Formula  Symmetry  System  Theory  Remark  Result
(10-10) hexagonal Ti2PtAuAl2 surface  No. 187  PtAl termination above 2 Ti  DFT-r2SCAN  -  vacuum work function 4.89 eV
tetragonal Al4C2SeS  No. 82  S monovacancy  r2SCAN with HSE06 band edges  further charges may be stable  number of unpaired electrons in the +2 charge state 0.00; number of unpaired electrons in the +1 charge state 1; number of unpaired electrons in the 0 charge state 0.00